DFT results

r2SCAN predicts that Mo on Si's site at the Si core of the basal 30° Shockley partial in SiC in P63mc (4H polytype, Burgers vector 1/3⟨1-100⟩, line along ⟨11-20⟩, glide plane (0001), core structure: glide set, with its core atoms paired along the line, one defect per 12.3 Å of line) (remark: this method missed its lab check in Si) has a segregation energy to the dislocation with EF at VBM + 0.44 eV, sign chosen so that positive means attraction of 0.82 eV and a segregation energy to the dislocation with EF at VBM + 2.44 eV, sign chosen so that positive means attraction of 0.77 eV.